Calculated properties

DFT-LDA run on Lu2Sc2N2O3 (Cm) (remark: doubtful: it includes the strain energy of another functional's geometry) finished: mixing energy relative to Lu4N2O3 and Sc4N2O3 in the C2/m structure = 13.09 meV per atom